First-principles data

With PBEsol on r2SCAN geometries, we obtain for one impact of a neutral 15 eV Ar atom on initially bare W(110), after adding 14.2 F per nm² (incident along the normal, aimed at a point 0.1 Å from the highest atom, which is F, on a line that passes 0.08 Å from F 1.6 Å above the top and 1.37 Å from W at the top, slab at 0 K, at the moment of the greatest force on the projectile) (remark: not checked against measurements; one trajectory, not a mean) a system potential energy measured from that of the unperturbed target and the free projectile of 6.07 eV.

Calculations on a surface Zr atom (bonded to 6 O; 1.3 Å below the adsorbate-free surface's top heavy atom) beside intact adsorbed AlMe2Cl on hydroxylated monoclinic ZrO2(-111), with 4.5 bridging OH per nm² (coverage 0.75 per nm²) with HSE06 ΔSCF on r2SCAN+rVV10 geometries (remark: its lab check passed, but had no case like this; partly dissociated, with a bond stretched by over 18%; a bond of the surface opens; less sure for a transition metal in a compound) yield a Zr 3d5/2 core-level shift with respect to the substrate line of 0.48 eV.

With G0W0@ωB97X-D3(BJ)//ωB97X-D3(BJ), we obtain for gaseous GaMe2(tBu) (name: (tert-butyl)dimethylgallium) (remark: not checked against measurements) a BE of occupied level 2 (levels counted from the highest, degeneracies grouped) of 9.8 eV, a BE of occupied level 3 (levels counted from the highest, degeneracies grouped) of 11.6 eV, a BE of occupied level 4 (levels counted from the highest, degeneracies grouped) of 13.0 eV, a BE of occupied level 5 (levels counted from the highest, degeneracies grouped) of 13.5 eV, a BE of occupied level 6 (levels counted from the highest, degeneracies grouped) of 13.8 eV and a BE of occupied level 7 (levels counted from the highest, degeneracies grouped) of 14.9 eV.

Calculations on an O atom (bonded to C and Si) of intact adsorbed Si(nPr)(OMe)3 on Ru(0001)-(2×2) with 0.25 ML of O in hcp sites (adsorbed at a surface density of 0.57 × 10¹⁴ per cm²) with RPBE ΔSCF on r2SCAN+rVV10 geometries (remark: not checked against measurements) yield a core-level O 1s binding-energy shift (relative to O bonded to C and Si in gaseous Si(nPr)(OMe)3, after adding the adsorbate-free surface's work function) of 0.05 eV.

Calculations on gaseous ZnMe(CH2SiMe3) (name: methyl(trimethylsilylmethyl)zinc) with binary-encounter-Bethe (BEB) theory on G0W0 levels//ωB97X-D3(BJ) (remark: not checked against measurements) yield a total electron-impact ionization cross section at 10 eV of 0.144 Å², a total electron-impact ionization cross section at 12 eV of 0.972 Å², a total electron-impact ionization cross section at 15 eV of 3.36 Å², a total electron-impact ionization cross section at 20 eV of 8.59 Å², a total electron-impact ionization cross section at 30 eV of 15.9 Å² and a total electron-impact ionization cross section at 50 eV of 21.5 Å².

With hybrid DFT (HSE06), we obtain for an iridium atom occupying a gallium lattice site (Ir_Ga) in cubic gallium monoarsenide (charge 0, spin 1, about Cs symmetry, nucleus: Ga with 4 As at 2.45 Å, 4.05 Å from the atom with the most spin, mean of 2 alike) (remark: the ground state is unsure) a net unpaired spin inside the atomic Voronoi polyhedron of 0.029 electrons, a s-orbital spin population in the atom's PAW sphere of 0.006 electrons, a PAW-sphere p spin population of the atom of 0.013 electrons and a d contribution to the site's PAW-sphere spin magnetisation of 0.006 electrons.

Calculations on He bound to the N vacancy in dititanium nitride [P42/mnm] (He coordinated by 4 Ti, vacancy formation energy included, He referenced to He gas and removed N to elemental N) with DFT (r2SCAN) (remark: not checked against measurements) yield an energy of solution ΔE_sol (ZPE not included) of 7.24 eV and a ZPE-corrected solution energy of 7.32 eV.

Calculations on As on N's site next to B on Ga's site in wurtzite GaN [P63mc] (charge +1, Cs symmetry) with DFT (r2SCAN) yield a mean B–N distance (defect B to 3 N neighbours) of 1.577 Å and a net μ_spin of 1 μ_B.

With LAK on r2SCAN geometries, we obtain for an In atom (bonded to 4 O at 2.03 to 2.21 Å) in non-crystalline In–Ga–Zn oxide with [In]:[Ga]:[Zn] = 1:1:2 (quenched, defect-free, sample ID 8) (remark: such values missed their lab check, which had only other elements; a learned potential made the glass) a QCC C_Q for In-115 of -370 MHz.

With PBEsol on HSE06 geometries, we obtain for a zinc–hafnium defect pair (Zn_Ga–Hf_Ga) in monoclinic gallium sesquioxide (charge +1, spin 1/2, on the Ga site with 4 O at a mean 1.84 Å and the Ga site with 6 O at a mean 2.00 Å, about C1 symmetry, nucleus: Hf with 6 O at 1.97 to 2.18 Å, part of the defect, 4.7 Å from the atom with the most spin) a net unpaired spin inside the atomic Voronoi polyhedron of 0.000 electrons.

With DFT (r2SCAN), we obtain for an O vacancy holding one H in amorphous In-Ge oxide (In:Ge = 5:1) (mean over sites) (remark: a learned potential made the glass; not checked against measurements; leaves out levels buried in the valence band, so may be too shallow; some of its traps are shallow in r2SCAN, and may ionise in a larger cell) an Ed − EC (filled KS defect level), q = -1 of -0.11 eV.

With rev-vdW-DF2, we obtain for the band of the Ti-N stretch of N bonded to two C and Ti (one mode per cell) at the reacting site after the step Ti(NMe2)4 → Ti(NMe2)3* + NMe2* on Ir(111) (clean) (1.0 nm² supercell) (remark: such values missed their lab check in r2SCAN+rVV10; the product may have lower forms) a harmonic normal-mode frequency of 553 1/cm.

Calculations on the recoil ejection of O from the surface of (100) surface of aluminum, initially bare, with 0.8 oxygen atoms added per square nanometer (topmost O, bonded to 3 Al atoms of the slab, initial velocity along the outward normal, 1.27 nm² supercell, T = 0 K) with PBEsol on r2SCAN geometries (remark: the same calculation in r2SCAN missed its lab check on differences between elements' cohesive energies) yield a rigid dissociation energy for loss of neutral O (no atoms relaxed) of 7.79 eV.

Calculations on a Cl atom (bonded to Hf; accepting an H bond from O) of intact adsorbed HfCp2Cl2 on hydroxyl-covered monoclinic HfO2(-111) with OH densities of 2.3 nm⁻² (terminal) and 2.3 nm⁻² (bridging) (adsorbed at a surface density of 0.76 × 10¹⁴ per cm²) with PBEsol ΔSCF on r2SCAN+rVV10 geometries (remark: not checked against measurements) yield a core-level Cl 2p3/2 binding-energy shift (relative to Cl bonded to Hf in gaseous HfCp2Cl2) of -0.94 eV.

Calculations on a titanium–scandium defect pair (Ti_Al–Sc_Al) in wurtzite aluminium nitride [P63mc] (charge 0, spin 1/2, about Cs symmetry, nucleus: Al with 4 N at 1.85 to 1.90 Å, 3.19 Å from the atom with the most spin, mean of 2 alike) with PBEsol on HSE06 geometries yield a ²⁷Al quadrupolar coupling constant of 2.41 MHz and a net unpaired spin inside the atomic Voronoi polyhedron of 0.008 electrons.

With PW6B95-D3(BJ)//ωB97X-D3(BJ), we obtain for the ligand exchange Pt(acac)2 + BCl3 → Pt(acac)Cl + BCl2OC(CH3)(CHC(CH3)(O)) in the gas phase (acac: acetylacetonate) (remark: not checked against measurements) an enthalpy of the singlet transition state for step 2 of 2 relative to the separated reactants at 298 K of -7.5 kJ/mol.